Calculated properties

compound, case, method, remark, molecular adsorption energy (negative if bound) [eV]
"NH₂/NH-terminated amorphous Si₃N₄ (4.3 NH₂/nm², 4.3 NH/nm²)", "Hf(NO3)4 adsorbed, surface cell area 1.16 nm²", optB88-vdW//r2SCAN+rVV10, not checked against measurements; one patch of a glass that a learned potential made; the slab has a lower form, -1.90
clean Ru(0001) surface, "bis(2,4-dimethylpentadienyl)ruthenium adsorbed on a full inhibitor layer of butanethiol (bound by BuSH → C4H9S* + ½ H2; 5.7 per nm²), less one molecule per cell,, surface cell area 1.57 nm²", r2SCAN+rVV10, not checked against measurements, -0.68
clean TiN(100), "tetrakis(dimethylamido)zirconium adsorbed on a full inhibitor layer of acetic acid (bound by AcOH → C2H3O2* + ½ H2; 5.6 per nm²), less one molecule per cell,, surface cell area 1.78 nm²", rev-vdW-DF2//r2SCAN+rVV10, not checked against measurements; its electronic state is in doubt, -0.98
clean W(110) surface, "HfCl4 adsorbed on a full inhibitor layer of methanesulfonic acid (bound by MeSO3H → CH3SO3* + ½ H2; 6.1 per nm²), surface cell area 1.48 nm²", r2SCAN+rVV10, not checked against measurements, -1.10
a-SiO₂ slab with 4.1 surface OH per nm², "H2O adsorbed on a full inhibitor layer of ethanol (bound by EtOH + OH* → C2H5O* + H2O; 3.4 per nm²), surface cell area 1.45 nm²", optB88-vdW//r2SCAN+rVV10, r2SCAN+rVV10 missed its lab check on layers' densities and losses; one patch of a glass that a learned potential made; the slab has a lower form, -0.61
a-WO₃ with 4.1 OH/nm² (W native oxide model), "MoO2Cl2 adsorbed on a full inhibitor layer of ethanol (bound by EtOH + OH* → C2H5O* + H2O; 3.4 per nm²), less one molecule per cell,, surface cell area 1.46 nm²", ωB97M-V//r2SCAN+rVV10, not checked against measurements; one patch of a glass that a learned potential made, -0.81
a-Al₂O₃ slab with 7.2 surface OH per nm², "MoOCl4 adsorbed on a full inhibitor layer of acetylacetone (enol) (bound by Hacac + OH* → C5H7O2* + H2O; 3.6 per nm²), less one molecule per cell,, surface cell area 1.11 nm²", r2SCAN+rVV10, not checked against measurements; a better pose may have been missed; one patch of a glass that a learned potential made; the slab has a lower form, -0.76
bare Mo(110), "MoO2Cl2 adsorbed on a full inhibitor layer of (diethylamino)trimethylsilane (bound by SiMe3(NEt2) → C4H10N* + SiC3H9*; 1.3 per nm²), 1.54 nm² cell", r2SCAN+rVV10, not checked against measurements, -1.42